{"compound": "Mn3Sn", "space_group": "P63/mmc", "method": "LAK", "formation energy [eV atom⁻¹]": 0.00}
{"compound": "NiWO4", "space_group": "P2/c", "system": "on the r2SCAN+U structure", "method": "r2SCAN+U with independent particles and HSE06's gap, at long wavelengths", "n": 2.28, "birefringence magnitude": 0.123}
{"compound": "Ba3NiSb2O9", "space_group": "P63mc", "method": "r2SCAN+rVV10", "calculated band gap Eg [eV]": 1.19}
{"compound": "paraelectric CsH2PO4", "method": "r2SCANh", "bulk modulus [GPa]": 24}